Simulation summary

We ran r2SCAN+rVV10 on KHg2RuCl8 (P-1) and found that its size of the Ru NMR quadrupolar coupling CQ is 198 MHz and its max. NQR freq. (Ru) is 59.3 MHz.
We ran r2SCAN+rVV10 on C19H17NS (P-1) and found that its size of the S NMR quadrupolar coupling CQ is 42.6 MHz and its max. NQR freq. (S) is 22.7 MHz.